{"formula": "α-B", "sg": "#166", "xc": "derived from r2SCAN and from AFQMC on cohesion (with the RPA's size correction)", "cohesive energy per volume by AFQMC [eV/Å³]": 0.827}